formula & space group & case & method & remark & result \\
\hline
CoO6Sr2Tc & #87 & (100) surface, 5.5 Å thick film & DFT-HSE06 & not the ground state & ionization energy 5.14 eV \\
ordered Hf0.5Zr0.5Se0.5Te1.5 & #8 & Sb_Te (site 2 of 3), 1 of 18 replaced & HSE06+D3(BJ) & doubtful: it includes the strain energy of another functional's geometry & substitution energy 1.53 eV \\
ordered Sn0.6Ge0.4SSe & #1 & P_S (site 2 of 5), 1 of 10 replaced & optB88-vdW & doubtful: it includes the strain energy of another functional's geometry & substitution energy 1.81 eV \\
ordered Na0.75Li0.25N3 & #12 & - & BLYP+D3 & - & hole mass (harmonic mean over directions) 2.250 m_e \\
ordered Cd0.25Zn0.25Hg0.5Se0.75Te0.25 & #8 & - & DFT-r2SCAN & - & volume 29.0 Å³/atom \\
MgCd5ZnTe7 & R3m & S substituting for Te (site 5 of 7), 1 in 21 & DFT-r2SCAN & - & substitution energy -0.54 eV \\
BiFeLa2O6 & #146 & - & DFT-r2SCAN & doubtful: two programs disagree under PBEsol & largest spin moment on one atom 4.072 μB \\
CuMg4Ni2Pd & #12 & - & DFT-HSE06 & - & calculated band gap 0.00 eV \\
GeO3Zn & #62 & - & HSE12s & - & calculated smallest direct gap 4.507 eV \\
HgS2Sn & #2 & (010) surface, 10.4 Å thick film & DFT-r2SCAN & - & work function 5.25 eV \\
AsBiSr2Zn & #11 & Zn_Sr^0 (3-fold site), 30-atom supercell & revPBE0 & - & calculated widest gap near the Fermi level 1.275 eV; calculated gap between filled and empty levels 1.275 eV \\
AgGa8Mg2 & #123 & Ga_Mg^0, 33-atom supercell & HSE03 & - & density of states within about 0.4 eV of the Fermi level 0.337 states/eV per atom \\